{"formula": "Al2BN4Sc", "sg": "P2/m", "xc": "PET-OMat-S (machine-learned potential)", "formation energy [eV/atom]": -0.75}
{"formula": "B4ReU", "sg": "Cmmm", "xc": "GGA-PBEsol", "formation energy [eV/atom]": -0.55}